DFT results

* gas-phase reaction MoOF4 + Si(OH)(OSiH3)3 → MoO(OH)F3 + SiF(OSiH3)3, second reactant: a molecular model of a lone silanol; surface modeled: silica: transition-state theory with Eckart tunneling on PW6B95-D3(BJ)//ωB97X-D3(BJ) (remark: not checked against measurements) log10 of the rate constant in cm³ molecule⁻¹ s⁻¹ (100 °C, high-pressure limit) -18.4, log10 of the rate constant in cm³ molecule⁻¹ s⁻¹ (200 °C, high-pressure limit) -18.1, log10 of the rate constant in cm³ molecule⁻¹ s⁻¹ (300 °C, high-pressure limit) -17.8, log10 of the rate constant in cm³ molecule⁻¹ s⁻¹ (400 °C, high-pressure limit) -17.6
* zinc-blende Ge0.5Si0.5, W(i) defect, using elemental reference phases for the atomic chemical potentials: r2SCAN with HSE06 band edges (remark: a lower state may be missing; not checked against measurements) formation energy with Fermi level in mid gap 3.88 eV, most stable charge with Fermi level in mid gap 0.00 e
* (0001)-oriented wurtzite AlN between shorted (111)-oriented tungsten electrodes, film: 8 cation layers, single domain, electrodes: BCC W strained to film, interfaces: abrupt: PBEsol on r2SCAN+rVV10 geometries (remark: the same calculation in HSE06 missed its lab check) electron barrier (interface that the polarization points away from) 2.28 eV, electron barrier (interface that the polarization points toward) 2.09 eV, hole barrier (interface that the polarization points away from) 1.93 eV, hole barrier (interface that the polarization points toward) 2.12 eV
* underdense amorphous InGaZnO4 of density 5.24 g/cm³, In atom (bonded to 4 O; 3.14 Å from the defect) at an O vacancy holding one H (charge -1; as H on metal; the missing O was bonded to 2 Ga and 1 Zn; nearest metals Ga at 1.4 Å, Ga at 1.4 Å, Zn at 1.9 Å, Ga at 3.8 Å and In at 3.8 Å): HSE06 on r2SCAN geometries (remark: such values missed their lab check, which had only other elements; a learned potential made the glass; metals trap two of the electrons, and in HSE06 such forms are almost never as stable as charge +1) quadrupole coupling C_Q of ¹¹⁵In 238 MHz
* hydrogen-passivated Si(100)-2×1 surface with a single H on every dimer atom, N atom (in C9H17HfN2; bonded to 2 C and Hf; one of 2 alike) of the adsorbed product of the step Si-H* + HfCp(NMe2)3 → Si-Hf(C5H5)(NMe2)2* + HNMe2, surface coverage 0.85 nm⁻²: PBEsol ΔSCF on r2SCAN+rVV10 geometries (remark: its lab check passed, but had no case like this; the product may have lower forms) core-level N 1s binding energy (from the vacuum level of the adsorbate-free surface, calibrated to one measured line) 402.93 eV
* wurtzite GaN alloyed with La at 16.7% of the cation sites, (0001) growth plane, +1% biaxial strain, disorder represented by a single quasi-random Ga40La8N48 supercell: r²SCAN (remark: the same calculation in r2SCAN+rVV10 missed its lab check) optical permittivity perpendicular to c 6.26, optical permittivity along c 6.27
* pair of neutral Be and Sr atoms in vacuum, lowest state identified, atoms colliding head-on, vs. initial relative kinetic energy: scalar-relativistic r2SCAN (remark: not checked against measurements) distance of closest approach (at 1 eV) 2.259 Å, distance of closest approach (at 3 eV) 1.836 Å, distance of closest approach (at 10 eV) 1.395 Å, distance of closest approach (at 30 eV) 1.087 Å, distance of closest approach (at 100 eV) 0.786 Å, distance of closest approach (at 300 eV) 0.542 Å
* TiRuGe in Ima2, r2SCAN-relaxed structure, c < a < b: HSE06 ballistic conductance per area (across the (111) plane) 0.168 ×10¹⁵ S/m²
* OH-terminated m-HfO2(-111) (terminal OH: 2.3 nm⁻², bridging OH: 2.3 nm⁻²), surface O atom (bonded to 2 Hf, and to Al of the adsorbate; 0.7 Å below the adsorbate-free surface's top heavy atom) beside the adsorbed product of the step O-H* + AlEt3 → O-AlEt2* + C2H6, surface coverage 0.76 nm⁻²: r2SCAN ΔSCF on r2SCAN+rVV10 geometries (remark: its lab check passed, but had no case like this; the product may have lower forms) core-level O 1s binding energy (from the vacuum level of the adsorbate-free surface, calibrated to one measured line) 535.15 eV, core-level O 1s binding-energy shift (relative to the substrate's own line) -0.05 eV, initial-state part of the O 1s shift (relative to the substrate's own line) -0.47 eV, final-state (screening) part of the O 1s shift (relative to the substrate's own line) 0.42 eV
* gas-phase dissociation BMe2(OMe) → BMe(OMe) + CH3: B2GP-PLYP-D3(BJ)//ωB97X-D3(BJ) (remark: not checked against measurements) bond dissociation energy at 0 K 4.26 eV
* gaseous Ru(C5H6ClO2)3 (C5H6ClO2 has SMILES CC(=O)C(Cl)=C(C)[O-]), from the crystal with space group C2/c, 2 formula units per primitive cell, hypothetical packing copied from the Fe analogue: r2SCAN on an unrelaxed geometry taken from a crystal energy of the S = 3/2 state relative to the S = 1/2 state 183 kJ/mol
* reaction of [Ni(H2O)6]²⁺ with SO4²⁻ in water to give [Ni(SO4)(H2O)5] and H2O, ligand, in any protonation state: sulfate: PBE0-D3(BJ)/SMD//B3LYP-D4 with 12 explicit outer waters (remark: the same calculation in ωB97M-V/SMD missed its lab check; the method's mean absolute error on like measurements is 2.2 log units) log10 of the binding constant at 25 °C 5.2
* wurtzite gallium nitride in P6_3mc, N(i)-N(i), charge +1, spin 1/2, about C1 symmetry, nucleus: Ga with 4 N at 1.93 to 1.94 Å, 2.72 Å from the atom with the most spin: r2SCAN on HSE06 geometries quadrupole coupling eQVzz/h of ⁶⁹Ga 15.6 MHz, net spin on the atom (in its Voronoi cell) 0.007 electrons
* ceria (CeO2) in Fm-3m, Na on Ce's site: r²SCAN distance from the Na atom to its nearest neighbour, O (charge +1) 2.21 Å, displacement of the Na atom from the lattice site (charge +1) 0.49 Å, distance from the Na atom to its nearest neighbour, O (charge 0) 2.25 Å, displacement of the Na atom from the lattice site (charge 0) 0.38 Å, distance from the Na atom to its nearest neighbour, O (charge -3) 2.49 Å, displacement of the Na atom from the lattice site (charge -3) 0.00 Å
* β-Si3N4(0001) with 6.0 NH2 and 6.0 NH per nm², band of the torsion of CH3 bonded to N (the lower in wavenumber of 2 such; one mode per cell) at the reacting site after the step N-H* + HfCp(NMe2)3 → N-Hf(C5H5)(NMe2)2* + HNMe2, 1.5 nm² cell: GGA-PBEsol (remark: such values missed their lab check in r2SCAN+rVV10; the product may have lower forms; less sure, as it couples to atoms that were held) harmonic wavenumber 279 cm-1
* the reaction CH2CHCH(CH2)O* + O* → CH2CH(O)CHCH* + OH* on Ir(111): optB88-vdW//rev-vdW-DF2 (remark: not checked against measurements) reaction energy (each species adsorbed separately) 0.43 eV
* a-SiO2 with OH coverage of 4.1 nm⁻², Si atom (in ClH2OSi; bonded to H, O and Cl, and to O of the surface) of the adsorbed product of the step O-SiHCl2* + H2O → O-SiHCl(OH)* + HCl (earlier: SiHCl3 binds at O-H and loses Cl as HCl), surface coverage 0.69 nm⁻²: r2SCAN on r2SCAN+rVV10 geometries (remark: one small patch, and a learned potential made the glass; the surface is metastable, as it has a lower form; the product may have lower forms) Bader charge of Si (ground state) 3.01 e, Bader charge of Si (with the core hole, counting its charge) 2.76 e, adsorbate's gain of Bader electrons with the core hole (which overstates the charge transfer) 0.24
* amorphous In-Ga-Zn-O (In:Ga:Zn = 1:1:4), O atom (of a hydroxyl; neighbours Zn at 2.04 Å (which has 5 O), Zn at 2.05 Å (4 O), In at 2.14 Å (5 O); H at 0.991 Å; 0.99 Å from the defect) at interstitial H (charge +1; as a hydroxyl; nearest metals In at 2.5 Å, Zn at 2.5 Å, Zn at 2.5 Å, Zn at 2.7 Å and In at 2.8 Å): r²SCAN (remark: such values missed their lab check; a learned potential made the glass; includes a lasting rearrangement of the glass; the sign means little, as η is near 1) quadrupole coupling C_Q of ¹⁷O 4.43 MHz, field-gradient asymmetry η 0.95
* the gas-phase dissociation SnMe3(SMe)⁺ → SnMe3⁺ + SMe: ωB97M-V//ωB97X-D3(BJ) (remark: not checked against measurements) dissociation energy at 0 K 1.32 eV
* Co substituting for Sc at the Σ3 (112)[1-10] symmetric tilt grain boundary in L12 Al3Sc, substituting for Sc on the boundary plane, one solute atom per 1.64 nm²: r²SCAN (remark: not checked against measurements; the solute relaxes over 1 Å off that site) segregation energy from a substitutional site in bulk Al3Sc (negative if bound) -0.93 eV
* bare TiN(100), reaction Mo(NMe2)4 → C8H23MoN4* + H* (by C-H scission, on the surface's metal atoms; Mo(NMe2)4 = tetrakis(dimethylamido)molybdenum) at a full inhibitor layer of butanethiol (bound by BuSH → C4H9S* + ½ H2; 5.6 per nm²), less one molecule per cell,, 1.78 nm² cell: rev-vdW-DF2//r2SCAN+rVV10 (remark: not checked against measurements; from a constrained structure, not a true saddle; the inhibitors move aside, over an unknown barrier; the reference layer relaxed to a lower form) transition-state energy (relative to the separated reactants) 3.50 eV, shift of the transition-state energy by the inhibitor (inhibited less uninhibited surface, each at its best site) 5.94 eV
* bare Ru(0001), inhibitor layer of trimethoxy(propyl)silane (bound by Si(nPr)(OMe)3 → SiC6H15O3* + ½ H2), 1.57 nm² cell: r2SCAN+rVV10 (remark: this method missed its lab check on layers' densities and losses) saturation coverage (until sites run out or further molecules gain over 1.1 eV less than the first) 1.9 molecules per nm²
* gas-phase reaction GaCl2(NMe2) → GaCl2 + NMe2: r2SCAN-D4//PBE0-D3(BJ) (remark: not checked against measurements) bond dissociation enthalpy at 298 K 283.3 kJ/mol
* reaction of H3O⁺(aq) with the SiCN model cluster Si(OH)3-NHSi(CH3)3 that hydrolyzes the Si–N bond, 3 additional explicit H₂O, etchant at 1 mol L⁻¹, associative reaction path: LC-ωPBE-D3(BJ)/SMD//B3LYP-D4 (remark: this method missed its lab check; the vibrations don't confirm a saddle) Gibbs energy of the first transition state relative to the separated reactants (Si-O forms, 25 °C) 26.8 kJ/mol